| crystal | case | method | remark | quadrupole coupling C_Q of ¹⁷O [MHz] | field-gradient asymmetry η |
|---|---|---|---|---|---|
| amorphous InGaZnO₄ cooled from the melt at 270 K/ps | O atom (bonded to 1 In, 1 Ga and 2 Zn; 3.00 Å from the defect) at an O vacancy (charge 0; the missing O was bonded to 2 In and 1 Zn; nearest metals Zn at 1.7 Å, In at 1.9 Å, In at 2.4 Å, Zn at 2.9 Å and Zn at 3.1 Å) | r2SCAN meta-GGA | such values missed their lab check; a learned potential made the glass; the sign means little, as η is near 1 | -2.12 | 1 |